With hybrid DFT (HSE06), we obtain for a Ga dangling bond (backed by three N) with added F near the interface of Al2O3 on Al0.25Ga0.75N(0001) (at a depth of 0.8 Å in Al₀.₂₅Ga₀.₇₅N, measured from interface 1 between its Ga face (0001) and Al₂O₃) (remark: one site in one model; the site was built around H, so may be tight; a lower structure may be missing; the passivant also bonds to other atoms; not checked against measurements) a ΔE(passivation) with F₂ molecules as the source or sink of atoms, for εF at midgap in Al₀.₂₅Ga₀.₇₅N (negative values exothermic) of -3.54 eV and a passivation reaction energy (negative if exothermic) from HF, releasing 1/2 H2 (Fermi level at mid-gap of Al0.25Ga0.75N) of -0.64 eV.
With rev-vdW-DF2, we obtain for adsorbed Mo(CO) on Mo(110) with preadsorbed O at 8.0 atoms/nm² (1.12 nm² surface supercell) (remark: the layer rearranges into a higher form than its reference, and a lower one may exist) a shortest Mo-Mo bond length at the adsorbate/surface interface of 2.45 angstrom, a d_min(C–Mo), adsorbate C to surface Mo of 2.30 angstrom, a d_min(O–Mo), adsorbate O to surface Mo of 2.23 angstrom, a Mo-C bond length of the adsorbed species of 1.99 angstrom and a C-O bond length of the adsorbed species of 1.30 angstrom.